{"compound": "clean amorphous HfO2", "system": "surface Hf atom (bonded to 6 O, and to O of the adsorbate; 2.0 Å below the adsorbate-free surface's top heavy atom) beside reacted acetylacetone (enol) (split into C5H7O2 (on Hf) and H (on O)), coverage = 0.84/nm2", "method": "HSE06 ΔSCF on r2SCAN+rVV10 geometries", "remark": "its lab check passed, but had no case like this; one small patch, and a learned potential made the glass; its calibration, in a metal, may not carry over; other products may be lower; less sure for a transition metal in a compound", "core-level Hf 4f7/2 binding energy (from the vacuum level of the adsorbate-free surface, calibrated to one measured line) [eV]": 21.93}